First-principles data

Compound, Symmetry, System, Method, Remark, E_surf [J m-2]
Sc2PdCu, P4/mmm, "(110) surface, 4.6 Å film", HSE, doubtful: it includes the strain energy of another functional's geometry, 1.23
Ti5WCo4, P4/mmm, "(110) slab, 6.4 Å thick", r²SCAN, -, 2.24
TaAu5, P4/mmm, "(110) surface, 4.1 Å film", EAM (force field), -, 1.17
CaRhCoP2, I-4m2, "(100) slab, 7.8 Å thick", PET-OMat-S (machine-learned potential), -, 1.00
Ti2NbCo3, Imma, "(001) slab, 17.6 Å thick", MS-PBEl, doubtful: it includes the strain energy of another functional's geometry, 2.51
Hf4CN, I4_1md, "(110) slab, 10.7 Å thick", r²SCAN, -, 2.71
PtCuGa4, P4/mmm, "(101) surface, 13.5 Å film", r²SCAN, -, 1.02
Rb2SrSnTe4, I-42m, "(001) slab, 8.0 Å thick", GGA-PBEsol, -, 0.45
SrNiSi3, I4mm, "(100) surface, 12.4 Å film", HSE, doubtful: it includes the strain energy of another functional's geometry, 0.92
Mn2As, F-43m, "(110) slab, 5.8 Å thick", GGA-PBEsol, doubtful, 1.88
Ti2V4W3, P-3m1, "(11-20) slab, 8.7 Å thick", r²SCAN, "doubtful: a missing or small moment may come from starting with too little spin, or none", 2.67
RbSnInCl6, P312, "(11-20) slab, 7.0 Å thick", r2SCAN+D3(BJ)+SOC, doubtful: it includes the strain energy of another functional's geometry, 0.11
LaCN2F, Cmcm, "(100) slab, 3.8 Å thick", PET-MAD-S 1.6 (machine-learned potential), -, 0.42
BaIn2Ga, Amm2, "(010) slab, 12.6 Å thick", PET-OMAD-S (machine-learned potential), -, 0.42
HfTi2Se, Cmcm, "(010) surface, 14.6 Å film", GGA-PBEsol, -, 2.24
Mg2YPd, Cmcm, "(001) slab, 16.5 Å thick", mBEEF, doubtful: it includes the strain energy of another functional's geometry, 1.01
WMo2Si6, Fmmm, "(010) slab, 7.8 Å thick", r²SCAN, -, 2.48
Au2Cu, I4/mmm, "(001) slab, 5.5 Å thick", HSE, doubtful: it includes the strain energy of another functional's geometry, 0.77
Ta3Pd, Cmmm, "(010) slab, 11.0 Å thick", GGA-PBEsol, -, 2.55
Zr4FeGa, P4/mcc, "(110) slab, 4.6 Å thick", r2SCAN+rVV10, -, 1.94
Mg8Au3Sn2, Cmmm, "(110) slab, 7.6 Å thick", N12-SX, doubtful: it includes the strain energy of another functional's geometry, 0.67
Au5Cu3, P4/mmm, "(110) surface, 4.0 Å film", r²SCAN, -, 1.24
Rb3Cd2Cl7, I4/mmm, "(100) slab, 7.8 Å thick", HSE, -, 0.15
Sr2CuGe2O7, P-421m, "(100) surface, 4.1 Å film", SOGGA, doubtful: it includes the strain energy of another functional's geometry, 0.80
Co3CuAl4, P2/m, "(110) slab, 11.5 Å thick", r²SCAN, -, 1.99
Pt2ZnGa2, P4/mbm, "(100) slab, 13.9 Å thick", r²SCAN, -, 1.55
ordered Ga0.2Al0.8N, Immm, "(001) slab, 14.4 Å thick", LDA, doubtful: it includes the strain energy of another functional's geometry, 3.47
La5Ag4Al, P4/mmm, "(110) slab, 10.6 Å thick", r²SCAN, -, 0.82
La2PtSn2, C2/m, "(010) slab, 4.6 Å thick", r²SCAN, -, 1.06
Hf6C3N2O, C2/m, "(100) surface, 13.7 Å film", HSE, doubtful: it includes the strain energy of another functional's geometry, 2.02
MgLaAu2Zn2, P-3m1, "(10-10) slab, 11.6 Å thick", GGA-PBEsol, -, 1.31
Ag5Cu, Amm2, "(010) slab, 4.2 Å thick", MEAM (force field), -, 0.93